Computed values

At the r2SCAN level, an I dopant on a Se site (site 2 of 3) in Cd₅Zn₂Se₃Te₄ [R3m] (1 in 9) shows a theoretical E_gap (HOMO-LUMO) of 0.000 eV. At the vdW-DF-cx level, ScZr2Rh4Zn [R-3m] (remark: doubtful: it includes the strain energy of another functional's geometry) shows an E_f of -0.86 eV atom⁻¹. According to BLYP, a neutral vacant Ag site (site 1 of 2) in Ba₄Ag₂O [P2₁/m] (28-atom cell, from the pure elements) (remark: doubtful: it includes the strain energy of another functional's geometry) has an E_f of 1.37 eV. At the WC level, Pb₇GaSn [P312] (remark: doubtful: it includes the strain energy of another functional's geometry) shows a mixing enthalpy with respect to P3̄1m Pb₇Sn₂ and P3̄1m Pb₇Ga₂ of -9.527 meV/atom. According to LDA, a Cs dopant on a Rb site in vacancy-ordered double perovskite rubidium hexaiodopalladate (1 in 8) has an energy of substitution of -0.35 eV. According to r2SCAN, Sc substituting for Hf in HfZr3Bi4 [Pmmn] (1 in 4) (remark: doubtful: it includes the strain energy of another functional's geometry) has an energy of substitution of -0.79 eV. At the PBEsol level, a neutral Au vacancy (8-fold site) in Sr4Au3Bi [I4/mmm] (32-atom cell, from the pure elements) shows an E_f of 1.25 eV. At the r2SCAN level, Ba₂Ag₄SbAs₃ [C222] shows an electronic DOS in a window of about ±0.4 eV centered on the Fermi energy of 0.288 states/eV per atom. At the PBEsol level, Ru₆CoRhAl₈ [Cmmm] (remark: doubtful) shows an electronic DOS in a window of about ±0.4 eV centered on the Fermi energy of 0.645 states/eV per atom. According to HSE12+SOC, the (110) surface of BaCa3Ge2 [Pmc21] (8.6 Å film) (remark: doubtful: it includes the strain energy of another functional's geometry) has a γ_surf of 0.67 J/m². According to LDA, W₂Co₃CuNi₂ [C2] (remark: doubtful: it includes the strain energy of another functional's geometry) has a mixing enthalpy with respect to R32 W₂Co₃Ni₃ and R32 W₂Co₃Cu₃ of -9.419 meV/atom. According to LDA, a neutral Al-on-Zr antisite in Zr2Al2Si2C5 [R-3m] (33-atom cell) has an electronic DOS in a window of about ±0.4 eV centered on the Fermi energy of 0.109 states/eV per atom. According to PET-MAD-S 1.6 (machine-learned potential), CsPS₃ [Immm] has an E_f of -0.88 eV atom⁻¹. At the PBEsol level, Ca₃CuGa₃Sn₂ [P6̄2m] shows an electronic DOS in a window of about ±0.4 eV centered on the Fermi energy of 0.331 states/eV per atom. According to r2SCAN, a neutral vacant Si site (site 4 of 4) in Ge₃Si₄ [R3̄m] (42-atom cell) has an avg. 1NN radial relaxation around the defect (+ outward, − inward) of -0.313 angstrom and a largest host-atom relaxation distance of 0.464 angstrom. At the r2SCAN level, the (100) surface of TiCoGeSi [Pmn2₁] (7.6 Å film) shows an electronic DOS in a window of about ±0.2 eV centered on the Fermi energy of 0.681 states/eV per atom. According to HSEsol, YAuCuSi₂ [I4̄m2] has a theoretical energy band gap of 0.00 eV. According to HSE06, a neutral vacant F site in BaCoF₆ [R3̄m] (32-atom cell, from the pure elements) (remark: doubtful: it includes the strain energy of another functional's geometry) has an E_f of 0.73 eV. According to r2SCAN, a Sn dopant on a Ga site (next to 8 Ga and 4 La) in LaScGa₆ [P4/mmm] (1 in 24) has an electronic DOS in a window of about ±0.4 eV centered on the Fermi energy of 0.406 states/eV per atom. According to r2SCAN, the (101̄0) surface of chromium monogermanide [P6/mmm] (18.6 Å film) has a γ_surf of 1.88 J/m². At the r2SCAN level, the (0001) surface of TiCo3 [R-3m] (12.3 Å film) (remark: doubtful) shows an electron work function of 4.78 eV. According to BEEF-vdW, Ca₃MgTi₄O₁₂ [Pm] (remark: doubtful: the cell and its end members may not have kept one structure) has a mixing enthalpy with respect to Pnma CaTiO₃ and Pnma MgTiO₃ of 9.436 meV/atom. At the PBEsol level, CuRu₅Pt₂Zn₂ [C2] shows an electronic DOS in a window of about ±0.4 eV centered on the Fermi energy of 1.082 states/eV per atom and a largest normal-mode wavenumber at the simulation cell's Brillouin-zone center of 248.6 cm-1. At the HSE06 level, the (111) surface of Ti₆Al₂C [Fm3̄m] (4.7 Å film) shows a magnetic moment per atom of 0.90 Bohr magnetons per atom. According to PBEsol, the (100) surface of ScTaCo₂Bi₂ [Pmn2₁] (8.6 Å film) has a conduction band minimum below the vacuum level of 4.02 eV. At the r2SCAN level, Ga5P3As2 [C2] shows an average volume per atom of 21.2 Å³/atom. At the LDA level, the (10-11) surface of Ba2SeH2 [P-3m1] (10.4 Å film) shows a VBM depth below vacuum of 3.25 eV. At the N12 level, the (110) surface of MgAgSn [I4/mmm] (4.5 Å film) shows an electronic DOS in a window of about ±0.2 eV centered on the Fermi energy of 0.306 states/eV per atom. At the LDA level, a neutral Ni antisite on the Pt site in PtNi₅Al₆ [P4/mmm] (48-atom cell) shows an electronic DOS in a window of about ±0.4 eV centered on the Fermi energy of 0.416 states/eV per atom. According to HSEsol, the (001) surface of Fe2Pd7 [Fmmm] (11.6 Å film) has a theoretical energy band gap of 0.00 eV. According to r2SCAN, the (001) surface of tungsten digermanide [Pnma] (17.1 Å film) has an electron work function of 4.06 eV. At the vdW-DF3-opt1 level, the (101̄1) surface of LaAl₂C₂ [P3̄m1] (5.5 Å film) shows a theoretical energy band gap of 0.00 eV.